DFT results

Formula & Symmetry & Theory & Electron effective mass m* [m₀] \\
\hline
Ba₂HfO₆Sn & Fm3̄m & DFT (r2SCAN) & 0.39 \\